- ordered Cd0.5Hg0.5Se (space group P4/nmm), m/n superlattice, m = 2, n = 2: DFT-HSE06 density of states within about 0.4 eV of the Fermi level 0.277 states/eV per atom
- CuPSr (space group P-6m2): DFT-r2SCAN density of states within about 0.4 eV of the Fermi level 0.212 states/eV per atom, shear modulus (Hill average) 49.46 GPa, Young's modulus (Hill average) 120.8 GPa, elastic constant C11 163.1 GPa, elastic constant C12 41.97 GPa, elastic constant C13 31.29 GPa
- Ti2AgAu (space group Pmm2), 1 + 1 superlattice: DFT-PBEsol density of states within about 0.4 eV of the Fermi level 1.139 states/eV per atom, spin polarisation near the Fermi level 4.57 %, highest zone-centre vibration of the computed cell 233.9 cm⁻¹, largest spin moment on one atom 0.381 μB
- BPd2 (space group Pnnm): DFT-HSE06 density of states within about 0.4 eV of the Fermi level 0.211 states/eV per atom, shear modulus (Hill average) 56.05 GPa, Young's modulus (Hill average) 152.8 GPa, Poisson's ratio (Hill average) 0.363, longitudinal speed of sound in a polycrystal 5.147 km/s, transverse speed of sound in a polycrystal 2.385 km/s
- As2HfMn2 (space group I4/mmm): DFT-r2SCAN density of states within about 0.4 eV of the Fermi level 0.767 states/eV per atom
- Hf2Zr2CN2 (space group P2), 2 + 2 superlattice: LAK density of states within about 0.4 eV of the Fermi level 0.463 states/eV per atom
- ordered Nb2Se1.5S1.5 (space group Pm), m/n superlattice, m = 1, n = 1: DFT (LDA) (remark: doubtful: the cell's symmetry or starting geometry may have kept it from a lower structure) density of states within about 0.4 eV of the Fermi level 0.499 states/eV per atom
- Pd6SnPb (space group Fm-3m), 1 + 1 superlattice: LAK (remark: doubtful: the k-mesh, or the interpolation on it, may be too coarse) density of states within about 0.4 eV of the Fermi level 0.374 states/eV per atom
- In3Ni4Sn3 (space group P2/m), m/n superlattice, m = 1, n = 1: LAK density of states within about 0.4 eV of the Fermi level 0.365 states/eV per atom
- AuBiCa (space group P6_3mc): DFT-r2SCAN density of states within about 0.4 eV of the Fermi level 0.189 states/eV per atom
- SrAgIn2Sn (space group I4mm): vdW-DF-cx density of states within about 0.4 eV of the Fermi level 0.263 states/eV per atom
- ordered CuAsSe0.5S0.5 (space group Pmc2_1), m/n superlattice, m = 1, n = 1: LAK density of states within about 0.4 eV of the Fermi level 0.076 states/eV per atom
- AlGaNi2Sn (space group P2/m), m/n superlattice, m = 1, n = 1: HSE12s density of states within about 0.4 eV of the Fermi level 0.180 states/eV per atom
- Ba2Bi2CuPt (space group P-6m2): DFT-PBEsol density of states within about 0.4 eV of the Fermi level 0.508 states/eV per atom
- BaCa2Mg (space group P4mm): WC density of states within about 0.4 eV of the Fermi level 1.164 states/eV per atom
- Co2GeLi (space group Fm-3m): PBEsol+SOC (remark: doubtful: the average over energy may be far from the value at the Fermi level itself, and can even change the other way) density of states within about 0.4 eV of the Fermi level 0.859 states/eV per atom